HfZr3O8 (space group Pmm2), neutral Zr vacancy (site 1 of 2), 24-atom cell, from the pure elements by revTPSS (remark: doubtful: it includes the strain energy of another functional's geometry) => ΔE_f 17.0 eV
Ga₂BP₃ (space group Cc, No. 9), neutral B self-interstitial (Bᵢ), 36-atom cell, μ_i = μ_i(pure element) by r2SCAN (remark: doubtful: it includes the strain energy of another functional's geometry) => ΔE_f 3.7 eV
4H-germanium, neutral monovacancy (V_Ge) (site 1 of 2), 32-atom supercell at -3% equibiaxial strain parallel to (0001), pure elements as reservoirs by r2SCAN (remark: doubtful: it includes the strain energy of another functional's geometry) => ΔE_f 2.8 eV
Rb₃As₅O₉ (space group P31m, No. 157), neutral O vacancy (V_O) (2-fold site), 34-atom cell, μ_i = μ_i(pure element) by PBE+D4 (remark: doubtful: it includes the strain energy of another functional's geometry) => ΔE_f 3.5 eV
ordered BeTe₀.₂₅Se₀.₇₅ (space group P-43m, No. 215), neutral Se self-interstitial (Seᵢ), 32-atom cell, μ_i = μ_i(pure element) by r2SCAN+rVV10 (remark: doubtful: it includes the strain energy of another functional's geometry) => ΔE_f 2.7 eV
boron subphosphide (B₆P) (space group R-3m, No. 166), neutral B vacancy (V_B) (next to 5 B and 1 P), supercell size: 28 atoms, chemical potential limit: P-rich by SevenNet-l3i5 (machine-learned potential) => ΔE_f 2.8 eV
Ca₂AsCl (space group P3m1, No. 156), neutral antisite Cl on the As sublattice (Cl_As), (0001) biaxial strain ε = +1.5% (indexed on the ordered crystal's axes), 36 atoms per cell, elemental reference states by PBE (remark: doubtful: it includes the strain energy of another functional's geometry) => ΔE_f 0.4 eV
AlGa₃N₃P (space group P3m1, No. 156), neutral Al vacancy (V_Al), 32-atom cell, μ_i = μ_i(pure element) by LAK (remark: doubtful: it includes the strain energy of another functional's geometry) => ΔE_f 1.6 eV
ordered Sn₀.₁₂₅Si₀.₈₇₅ (space group P-43m, No. 215), neutral antisite Sn on the Si sublattice (Sn_Si) (next to 4 Si), supercell size: 32 atoms, chemical potential limit: Sn-rich by PBEsol => ΔE_f 0.4 eV
Al₂GaPAs₂ (space group P3m1, No. 156), neutral interstitial Cu atom (Cuᵢ), 24-atom cell, μ_i = μ_i(pure element) by MACE-MPA-0 (machine-learned potential) => ΔE_f 1.2 eV
Zn₃InAlO₆ (zinc indium aluminum oxide) (space group R3m, No. 160), neutral O self-interstitial (Oᵢ), 33-atom cell, μ_i = μ_i(pure element) by MACE-MPA-0 (machine-learned potential) => ΔE_f 1.5 eV
In2AsSb (space group P-4m2), neutral Sb vacancy, 32-atom cell, from the pure elements by r2SCAN => ΔE_f 2.3 eV
ordered MoS₀.₅Se₁.₅ (space group P3m1, No. 156), neutral antisite S on the Mo sublattice (S_Mo) (next to 3 S and 3 Se), 24-atom cell, μ_i = μ_i(pure element) by LDA (remark: doubtful: it includes the strain energy of another functional's geometry) => ΔE_f 5.3 eV
W4SSe7 (space group P3m1), neutral Se vacancy (site 3 of 7), 36-atom cell, from the pure elements by PBE+D3(BJ) => ΔE_f 3.1 eV
Al2InN3 (space group Cmc21), neutral Al-on-In antisite, 48-atom cell, from the pure elements by r2SCAN+D3(BJ) (remark: doubtful: it includes the strain energy of another functional's geometry) => ΔE_f -2.2 eV
Mo₂S₂SeTe (space group P3m1, No. 156), neutral Te self-interstitial (Teᵢ), 24-atom cell, μ_i = μ_i(pure element) by rev-vdW-DF2 (remark: doubtful: the cells may differ in a second way, such as a distortion that only some of them made, so their differences needn't come from the stated change) => ΔE_f 3.3 eV